Simulation summary

## Li8SiO6 (space group P63cm)
r²SCAN results
remark: signs depend on the cell's orientation
electronic part of the linear electro-optic coefficient r33: 0.44 pm/V
electronic part of the linear electro-optic coefficient r13: -0.20 pm/V
electronic part of the linear electro-optic coefficient r51: -0.20 pm/V